Computed values

Crystal	Space group	Case	Theory	Remark	Result
tetragonal Ca$_{4}$In$_{2}$Mn$_{2}$O$_{11}$	#123	-	PET-OMat-S (machine-learned potential)	not the ground state	lowest optical phonon at the zone centre (negative if imaginary) -239.5 cm⁻¹
tetragonal Co$_{9}$PtNi$_{2}$	#123	(001) in-plane biaxial strain of +4.5%	DFT (PBEsol)	-	volume 11 Å³ per atom
orthorhombic ordered W$_{0.5}$Mo$_{0.5}$N	#25	-	r²SCAN+rVV10	-	volume 10 Å³ per atom
InGaAl2P4	Pm	-	GFN1-xTB (tight binding)	-	volume 23 Å³ per atom